Simulation summary

Hf2 Mg1 Pd9 [P4/mmm], neutral palladium vacancy (V_{Pd}) (site 3 of 4), 24-atom simulation cell, with respect to the elemental phases by r2SCAN+SOC -> formation energy 2.07 eV
Ag1 Hf2 Pd3 [P4mm], neutral antisite hafnium on the palladium sublattice (Hf_{Pd}) (next to 1 Ag, 5 Hf and 4 Pd), 24-atom simulation cell, with respect to the elemental phases by HSE (remark: doubtful: it includes the strain energy of another functional's geometry) -> formation energy 3.17 eV
Al2 As3 In1 [P3m1], neutral arsenic vacancy (V_{As}) (site 3 of 6), 36-atom simulation cell, with respect to the elemental phases by DFT-LDA (remark: doubtful: it includes the strain energy of another functional's geometry) -> formation energy 4.08 eV
NpSi3 [P4/mmm], neutral Si vacancy (site 2 of 2), 32-atom cell, Np-rich by DFT-LDA -> formation energy 1.72 eV
Fe5Ni3B4 [Amm2], neutral Fe vacancy (site 1 of 4), 36-atom cell, from the pure elements by HSE (remark: doubtful: it includes the strain energy of another functional's geometry) -> formation energy 1.30 eV
F8 Ge2 V1 [C2/m], neutral fluorine vacancy (Vac_{F}) (next to 1 V), 33-atom simulation cell, with respect to the elemental phases by r2SCAN+D3(BJ) -> formation energy 3.56 eV
Cr4 Sc1 Ta1 [F-43m], neutral scandium vacancy (V_{Sc}), 24-atom simulation cell, with respect to the elemental phases by mBEEF -> formation energy 4.74 eV
V15W [Cmmm], neutral V vacancy (site 1 of 7), 32-atom cell, W-rich by r²SCAN -> formation energy 2.97 eV
Cd1 Mg2 S6 Zn3 [Cm], neutral sulfur vacancy (V_{S}) (next to 1 Cd, 1 Mg and 2 Zn), 48-atom simulation cell, with respect to the elemental phases by MACE-MPA-0 (machine-learned potential) -> formation energy 3.31 eV
Ba1 Pt1 S6 [P-1], neutral sulfur vacancy (V_{S}) (next to 1 S), 24-atom simulation cell, with respect to the elemental phases by HSE (remark: doubtful: it includes the strain energy of another functional's geometry) -> formation energy 0.28 eV
Lu1 O6 Sc2 Y1 [R3], neutral antisite scandium on the lutetium sublattice (Sc_{Lu}), 40-atom simulation cell, with respect to the elemental phases by GGA-PBEsol -> formation energy 0.10 eV
Mo1 O4 Zn1 [C2/m], neutral molybdenum vacancy (V_{Mo}) (site 2 of 2), 24-atom simulation cell, with respect to the elemental phases by GGA-PBEsol -> formation energy 10.02 eV
As5 Sc4 Ti1 [I4/m], neutral arsenic vacancy (V_{As}) (next to 4 Sc and 2 Ti), 40-atom simulation cell, with respect to the elemental phases by N12 (remark: doubtful: it includes the strain energy of another functional's geometry) -> formation energy 2.76 eV
Al2 O3 [P63/mmc], neutral aluminum vacancy (V_{Al}) (6-fold site), in the aluminum-rich limit, using a cell of 40 atoms by MACE-MPA-0 (machine-learned potential) -> formation energy 10.37 eV
Cd2SnGeAs4 [I-4], neutral Cd vacancy (site 2 of 2), 32-atom cell, from the pure elements by DFT-LDA (remark: doubtful) -> formation energy 1.98 eV
Al3 C3 Hf4 Ti2 [C2/c], neutral aluminum vacancy (V_{Al}) (site 2 of 2), 24-atom simulation cell, with respect to the elemental phases by r²SCAN -> formation energy 2.88 eV
YIrZn [Cmcm], neutral Zn-on-Ir antisite, 36-atom cell, from the pure elements by HSE (remark: doubtful: it includes the strain energy of another functional's geometry) -> formation energy 0.94 eV
WTi2VC4 [R-3m], neutral C vacancy (next to 3 Ti and 3 V), 32-atom cell, from the pure elements by r²SCAN -> formation energy 0.66 eV
Al1 Ga2 P3 [P-4m2], neutral gallium vacancy (V_{Ga}) (site 2 of 3), 48-atom simulation cell, with respect to the elemental phases by SCAN+rVV10 (remark: doubtful: it includes the strain energy of another functional's geometry) -> formation energy 4.76 eV
Al2 C3 Ta2 Ti3 [R3m], neutral carbon vacancy (V_{C}) (site 3 of 3), 40-atom simulation cell, with respect to the elemental phases by r²SCAN -> formation energy 3.47 eV
Ag2 Ba2 Mg1 [P4/mbm], neutral silver interstitial (Ag_{i}), 30-atom simulation cell, with respect to the elemental phases by HSE (remark: doubtful: it includes the strain energy of another functional's geometry) -> formation energy 0.33 eV
VCr3 [P4/mmm], neutral Cr-on-V antisite, 32-atom cell, Cr-rich by HSE (remark: doubtful: it includes the strain energy of another functional's geometry) -> formation energy 4.10 eV
As1 Bi1 Co1 O5 [P-1], neutral interstitial lithium atom (Li_{i}), 32-atom simulation cell, with respect to the elemental phases by r2SCAN+rVV10 -> formation energy -0.47 eV
Co3 Ni1 Si6 V2 [R3m], neutral silicon vacancy (Vac_{Si}) (site 3 of 6), 36-atom simulation cell, with respect to the elemental phases by GGA-PBEsol -> formation energy 3.43 eV